Simulation summary

DFT (r2SCAN) run on Ru2Y3 [P63/m] finished: reflectance dip wavelength = 530 nm, minimum reflectance of the dip = 54 %